First-principles data

Within GGA-PBEsol, cubic CuNiMn4O8 (F-43m, No. 216) is found to have an atomic volume of 9.6 Å^3/atom.